First-principles data

Q: What does RPBE//rev-vdW-DF2 give for the reaction HfCp2(NH)Cl2* → Hf(HCl)Cp2NCl* on Hf/N-terminated HfN(100) (remark: the path's real top is probably higher; probably too high; only an estimate, as no saddle converged)?
A: The activation barrier from the adsorbed reactant is 3.31 eV.

Q: What does DFT-r2SCAN give for a Ga atom (bonded to 4 O; 3.57 Å from the defect) at an O vacancy (charge +2; the missing O was bonded to 1 In and 2 Ga; nearest metals Ga at 2.1 Å, Ga at 2.3 Å, In at 3.2 Å, In at 3.4 Å and Ga at 3.5 Å) in amorphous In-Ga-Zn oxide (In:Ga:Zn = 1:2:1) (remark: such values missed their lab check; a learned potential made the glass; the structure isn't a minimum in HSE06; includes a lasting rearrangement of the glass)?
A: The quadrupole coupling C_Q of ⁷¹Ga is -9.5 MHz and the field-gradient asymmetry η is 0.16.

Q: What does r2SCAN on HSE06 geometries give for a complex of N incorporated on the O sublattice and Cu at an interstitial site in baddeleyite-type hafnium dioxide (charge -1, spin 1/2, on the O site with 4 Hf at a mean 2.20 Å, about C1 symmetry, nucleus: Cu with 3 O at 1.97 to 2.24 Å, 1 N at 2.11 Å and 6 Hf at 2.63 to 2.82 Å, part of the defect and with the most spin) (remark: not checked against measurements; this charge is never the stable one)?
A: The quadrupole coupling eQVzz/h of ⁶³Cu is -11.2 MHz.

Task: estimate the DD-PBE0 on HSE06 geometries result for Ti on Ga's site in zinc-blende GaP [F-43m] (charge -1, spin 1, about Td symmetry, nucleus: Ti with 4 P at 2.45 Å, part of the defect and with the most spin).
Answer: net spin on the atom (in its Voronoi cell) 1.529 electrons

Q: What does harmonic transition-state theory on optB88-vdW//rev-vdW-DF2 give for the Langmuir–Hinshelwood step IrCl(CO)₃* + Al* → Ir(CO)₃* + AlCl* on the (111) surface of Ir precovered with 11.6 Al per nm² (lateral cell area: 1.03 nm²) (remark: the same calculation in rev-vdW-DF2 missed its lab check on clean surfaces' barriers; the surface itself rearranges; an adsorbed state may be short-lived; it may split as it lands; the layer rearranges into a higher form than its reference, and a lower one may exist; the barrier may be too high, as the path starts above the reactants' lowest state; the search may have missed a lower arrangement of the layer; the path may rise further; only an estimate, as no saddle converged; may be too fast, as any rise to the separated fragments isn't counted)?
A: The log10 of the forward rate constant in s⁻¹ (200 °C, per site at unit coverages) is -2.0, the log10 of the forward rate constant in s⁻¹ (300 °C, per site at unit coverages) is 0.6 and the log10 of the forward rate constant in s⁻¹ (400 °C, per site at unit coverages) is 2.4.

Q: What does transition-state theory on HSE06-D3(BJ)//r2SCAN+rVV10 give for the reaction InCH3(g) + H* → InH(CH3)* (insertion in a surface bond) at a surface Al atom on H-covered (0001) surface of AlN (0.75 ML H coverage, 1.00 nm² surface cell) (remark: not checked against measurements; a lower path may exist)?
A: The log10 of the rate constant of crossing the barrier in s⁻¹ (from the adsorbed state, 1100 °C) is 6.5, the log10 of the rate constant of crossing the barrier in s⁻¹ (from the adsorbed state, 1350 °C) is 7.5 and the log10 of the rate constant of crossing the barrier in s⁻¹ (from the adsorbed state, 1600 °C) is 8.3.

Task: estimate the DD-r2SCAN result for a complex of S incorporated on the C sublattice and vanadium incorporated on the Si sublattice in 4H-silicon carbide (minimum-energy configuration at every charge state) (remark: not checked against measurements).
Answer: relaxation volume (charge 0) 14.6 Å³, slope of the formation energy with tensile biaxial strain in the (001) plane (charge 0) -530 meV/%, slope of the formation energy with tensile strain under uniaxial stress along [100] (charge 0, minimum over orientations) -214 meV/% and slope of the formation energy with tensile strain under uniaxial stress along [100] (charge 0, maximum over orientations) -206 meV/%

Q: What does rev-vdW-DF2 give for an ordered monolayer of the silanetriol C18H40O3Si (O-H* + R-Si(OH)3 → O-Si(OH)2R* + H2O, R = octadecyl) on hydroxylated rutile SnO2(110), with 4.7 terminal OH and 4.7 bridging OH per nm² (packing density 4.66 molecules/nm², 2 per supercell) (remark: not checked against measurements; sensitive to the slab's thickness; the silanes aren't cross-linked)?
A: The reaction energy per molecule (from the uncoated surface and the gas, negative if favourable) is -1.64 eV and the reaction energy per area (from the uncoated surface and the gas, negative if favourable) is -7.7 eV/nm².

Q: What does DFT-r2SCAN give for ruthenium metal [No. 225] (shear plane (110), shear direction [11̄0], remaining stresses zero) (remark: past the first instability in r2SCAN)?
A: The volume change (at 14% shear strain) is 0.7 %, the volume change (at 17.5% shear strain) is 1.1 %, the volume change (at 21% shear strain) is 1.5 %, the volume change (at 24.5% shear strain) is 2.1 %, the volume change (at 26.4% shear strain) is 2.3 % and the volume change (at 28% shear strain) is 2.6 %.

Task: estimate the PW6B95-D3(BJ)//ωB97X-D3(BJ) result for the reaction of InF₃ with SiH₂Cl₂ to form In(SiHCl₂)F₂ and HF in the gas phase (remark: not checked against measurements).
Answer: activation enthalpy at 298 K (from separated reactants, singlet path) 82.7 kJ/mol

Task: estimate the r2SCAN+rVV10 result for AlEt3 adsorbed on fluorinated β-Ga2O3(010), with 2.9 terminal F and 8.7 bridging F per nm² (molecular adsorption, coverage 0.73 nm⁻²) (remark: partly dissociated, with a bond stretched by over 18%; the surface is metastable, as it has a lower form; at best metastable, as a reacted form is lower in r2SCAN+rVV10; a bond of the surface opens).
Answer: deformation energy of the surface 2.26 eV, deformation energy of the adsorbate 3.47 eV, interaction energy of the deformed adsorbate and surface -8.73 eV and nonlocal dispersion term of the adsorption energy -0.49 eV

Task: estimate the DFT-r2SCAN result for Mg incorporated on the Ga sublattice in gallium(III) nitride (charge -1, C3v symmetry, local vibrational mode: the 2nd highest of 2, in a phonon gap).
Answer: share of the mode's kinetic energy (on the defect's Mg) 0.37, share of the mode's kinetic energy (on a nearby Ga, the highest in share of 4 such) 0.10, share of the mode's kinetic energy (on a nearby Ga, the 2nd highest in share of 4 such) 0.10, share of the mode's kinetic energy (on a nearby Ga, the 3rd highest in share of 4 such) 0.09, share of the mode's kinetic energy (on a nearby Ga, the 4th highest in share of 4 such) 0.04 and share of the mode's kinetic energy (on an N 2.04 Å from the defect's Mg) 0.03

Task: estimate the DFT-PBEsol result for the band of the umbrella of CH3 bonded to Ga (mixed with the umbrella of CH3 bonded to two Zn; one mode per cell) at the reacting site after the step AlMe2* → AlMe* + Me* (earlier: AlMe3 monomer dissociates at its bond to Me) on bare amorphous InGaZnO₄ (A_cell = 1.2 nm²) (remark: such values missed their lab check in r2SCAN+rVV10; one small patch, and a learned potential made the glass; the product may have lower forms).
Answer: harmonic wavenumber 1170 cm-1

Q: What does rev-vdW-DF2 give for MoO₂Br₂(ads) → MoO₂Br(ads) + Br(ads) on Mo₃Si(110) (Si termination, O precoverage 11.8 nm⁻²) (lateral cell area: 1.35 nm²) (remark: this method missed its lab check on clean surfaces' barriers; the layer has a lower arrangement that the search missed; the saddle has no imaginary mode on a rigid slab; the surface itself rearranges; the layer rearranges into a higher form than its reference, and a lower one may exist)?
A: The energy of the transition state less that on the clean surface, both relative to the gas is 1.07 eV.

Task: estimate the LAK on r2SCAN geometries result for a Ga atom (bonded to 4 O; 3.47 Å from the defect) at an O vacancy with one H 2.2 Å away (charge -1; as H on metal; the missing O was bonded to 4 In; the metals nearest to the vacant site are In at 1.8 Å, In at 2.0 Å, In at 2.4 Å, In at 2.6 Å and In at 3.7 Å) in a-In–Ga–Zn–O with cation ratio In:Ga:Zn = 3:1:1 (remark: such values missed their lab check; a learned potential made the glass; it may ionize in a larger cell; metals trap two of the electrons, and in HSE06 such forms are almost never as stable as charge +1).
Answer: quadrupole coupling C_Q of ⁷¹Ga 12.3 MHz

Task: estimate the DFT-r2SCAN result for germanium monotelluride [No. 160] (polar rhombohedral, shear system (0001)[1̄21̄0], other five stress components relaxed).
Answer: distance between the Ge-Te neighbours that the load stretches most (at 0% shear strain) 3.297 Å, distance between the Ge-Te neighbours that the load stretches most (at 1.4% shear strain) 3.328 Å, distance between the Ge-Te neighbours that the load stretches most (at 3.5% shear strain) 3.378 Å, distance between the Ge-Te neighbours that the load stretches most (at 4.4% shear strain) 3.394 Å, distance between the Ge-Te neighbours that the load stretches most (at 5.2% shear strain) 3.415 Å and distance between the Ge-Te neighbours that the load stretches most (at 5.7% shear strain) 3.415 Å

Task: estimate the harmonic transition-state theory on optB88-vdW//rev-vdW-DF2 result for the reaction Cu(P(CH3)3)(Cp)* + H* → Cu(P(CH3)3)* + CpH* on Al/Cu-terminated θ-CuAl2(101) (remark: the same calculation in rev-vdW-DF2 missed its lab check on barriers; only an estimate, as no saddle converged).
Answer: log10 of the backward rate constant in s⁻¹ (300 °C, per site at unit coverages) 4.7

Task: estimate the RPBE result for S diffusion along the Σ5 (310)[001] symmetric tilt grain boundary in fcc Au (remark: the same calculation in r2SCAN missed its lab check; may depend on the cell's width).
Answer: activation energy including any defect formation (along [1-30]) 0.59 eV, activation energy in the easiest direction minus the bulk's -0.04 eV and activation energy in the easiest direction minus the bulk's, plus the segregation energy -0.77 eV

Task: estimate the PBEsol on r2SCAN geometries result for Y incorporated on the Si sublattice in tantalum disilicide [No. 180] (remark: not checked against measurements).
Answer: solution energy (against bulk Y and bulk Si) 3.21 eV

Q: What does r2SCAN-D4//ωB97X-D3(BJ) give for the exit-channel complex of the gas-phase In(C₂H₅)(CH₃)₂ + Zn(C₂H₅)₂ → In(C₂H₅)₂(CH₃) + Zn(C₂H₅)(CH₃) ligand exchange (spin multiplicity 1) (remark: not checked against measurements)?
A: The enthalpy at 298 K relative to the separated reactants is -37.9 kJ/mol.

Q: What does DFT-r2SCAN give for Bi on In's site in InAlP2 [P-4m2]?
A: The Bader charge of the Bi atom (defect charge +2) is 0.80 e, the Bader charge of the Bi atom (defect charge +1) is 0.82 e and the Bader charge of the Bi atom (defect charge 0) is 0.84 e.

Q: What does LDA + Kubo-Greenwood on PBEsol geometries give for amorphous Ta54Si36N10 (melt-quenched, atoms at rest) (remark: the same calculation in r2SCAN missed its lab check on glasses; quenched so fast that a real film may be bonded otherwise; a learned potential made the glass)?
A: The residual resistivity is 179 μΩ cm.

Task: estimate the G0W0 from r2SCAN + r2SCAN relaxation energies result for Au incorporated on the Ba sublattice in rhombohedral barium titanium oxide [No. 160] (remark: spin-orbit coupling matters here, and is left out; less sure for a partly filled d or f shell; the host's gap is unsure; not converged with the cell's size; not checked against measurements).
Answer: transition level above valence band (+1/-1) 1.76 eV

Task: estimate the r2SCAN-D4/SMD//B3LYP-D4 with no outer waters result for the aqueous conversion of [MoO2(C2HO4)2(H2O)] (distorted octahedral, singlet, ligand bound by 3 carboxyl O, protonated at carboxyl O ×2) to [MoO2(C2HO4)2(H2O)2] (octahedral, singlet, ligand bound by 2 carboxyl O, protonated at carboxyl O ×2) (balanced by liquid water; ligand, in any protonation state: oxalate) (remark: not checked against measurements).
Answer: standard Gibbs energy change at 25 °C 16.9 kJ/mol